First-principles data

When Y<sub>3</sub>SiGeF in Pmm2 (periodic 1/1 multilayer) is calculated with PBE, the formation energy is -1.27 eV per atom.
When ordered WSi<sub>0.5</sub>Ge<sub>0.5</sub> in Pmm2 is calculated with PW91, the formation energy is 0.12 eV per atom.
We ran revPBE on MnCoPt3Ni3 in Pmm2 (1 + 1 superlattice) (remark: doubtful: it includes the strain energy of another functional's geometry) and found that its formation energy is -0.15 eV per atom.
We ran PBEsol on ordered CsVI<sub>1.5</sub>Br<sub>1.5</sub> in P-6m2 (periodic 1/1 multilayer) and found that its formation energy is -1.23 eV per atom.
When Li<sub>2</sub>AgBi in F-43m is calculated with PET-OMat-S (machine-learned potential), the formation energy is -0.35 eV per atom.
We ran PET-OMat-S (machine-learned potential) on Cu<sub>2</sub>TlInSe<sub>4</sub> in I-4 and found that its formation energy is -0.33 eV per atom.
When BaSrPt2Al2 in Pmm2 (1 + 1 superlattice) is calculated with PET-OMat-S (machine-learned potential), the formation energy is -0.76 eV per atom.
When HfGeZr<sub>2</sub>O<sub>8</sub> in P1 (periodic 1/1 multilayer) is calculated with PBE, the formation energy is -2.96 eV per atom.
We ran PBEsol on W<sub>2</sub>CrMoN<sub>4</sub> in P-3m1 (periodic 1/1 multilayer) (remark: doubtful) and found that its formation energy is -0.58 eV per atom.
We ran PBE on CoIrAl<sub>2</sub> in P4/mmm (remark: doubtful: it includes the strain energy of another functional's geometry) and found that its formation energy is -0.72 eV per atom.
We ran PET-OMat-S (machine-learned potential) on Nb<sub>2</sub>Mo<sub>2</sub>W<sub>2</sub>IrPt in P1 (periodic 2/2 multilayer) and found that its formation energy is -0.17 eV per atom.
When ZnFeCo<sub>2</sub> in P4/mmm is calculated with PBEsol, the formation energy is 0.00 eV per atom.
We ran PBE on A15 Mo<sub>3</sub>Pt and found that its formation energy is -0.11 eV per atom.
We ran r²SCAN+D4 on AgInS2 in P-4m2 (remark: doubtful: it includes the strain energy of another functional's geometry) and found that its formation energy is -0.60 eV per atom.
When AlAg in P4/nmm is calculated with PBEsol, the formation energy is -0.10 eV per atom.
When NbMoSe<sub>2</sub>S<sub>2</sub> in P-6m2 (periodic 2/2 multilayer) is calculated with PBE+D2 (remark: doubtful: it includes the strain energy of another functional's geometry), the formation energy is -0.87 eV per atom.